When trigonal Hf$_3$W$_3$Zr$_2$C$_4$ (space group P3m1, #156) is calculated with DFT-PBEsol, the density of states within about 0.4 eV of the Fermi energy is 0.655 states/eV per atom.
When tetragonal Co$_2$Ni$_3$Si$_{10}$ (space group I4/mmm, #139) (biaxial ε$_∥$ = -1.5%, (001) plane) is calculated with DFT-r2SCAN, the density of states within about 0.4 eV of the Fermi energy is 0.148 states/eV per atom.
When orthorhombic FeGe$_2$ (iron digermanide) (space group Fmmm, #69) (biaxial ε$_∥$ = +1%, (110) plane) is calculated with RPBE (remark: doubtful: the run may have ended in a false, metastable or unconverged electronic or spin state), the density of states within about 0.4 eV of the Fermi energy is 0.436 states/eV per atom and the largest atomic spin magnetic moment is 1.413 μB. Experiment gives unstrained FeGe2 (I4/mcm) an ordered moment of 1 μB (for Fe, 4.2 K, approximate).
When orthorhombic CuGe$_2$ (space group Fmmm, #69) is calculated with DFT-r2SCAN, the density of states within about 0.4 eV of the Fermi energy is 0.330 states/eV per atom.